Computed values

F-terminated amorphous HfO2 (6.7 F nm⁻²), surface Hf atom (bonded to 5 O and F, and to F of the adsorbate; 3.2 Å below the adsorbate-free surface's top heavy atom) beside reacted ClF3 (split into ClF2 (on Hf) and F (on Hf)), surface concentration Γ = 0.84 nm⁻² by r²SCAN ΔSCF on r²SCAN+rVV10 geometries (remark: its lab check passed, but had no case like this; one small patch, and a learned potential made the glass; the surface is metastable, as it has a lower form; other products may be lower; less sure for a transition metal in a compound) -> core-level Hf 4f7/2 binding-energy shift (relative to the substrate's own line) 0.62 eV, initial-state part of the Hf 4f7/2 shift (relative to the substrate's own line) 0.45 eV, final-state (screening) part of the Hf 4f7/2 shift (relative to the substrate's own line) 0.17 eV